hexagonal RhCo (P$\bar{6}$m2, #187), +3% biaxial strain in the (0001) plane, other dimensions held / PET-OMat-S (machine-learned potential) / lowest optical phonon frequency at Γ (imaginary shown as negative): 156.1 cm-1
cubic Ba$_2$BiNbO$_6$ (Fm$\bar{3}$m, #225) / DFT-PBE / lowest optical phonon frequency at Γ (imaginary shown as negative): -125.3 cm-1